Computed values

- freestanding anatase-phase (I41/amd) TiO2 nanosheet with (101) faces and 6 cation layers, without adsorbed species: r2SCAN+rVV10 (remark: not checked against measurements; these methods wrongly put other TiO2 phases below rutile) excess energy over the rutile-type (P42/mnm) bulk crystal 168.5 meV per cation, bulk energy of the corresponding polymorph with respect to rutile (P42/mnm) -4.3 meV per cation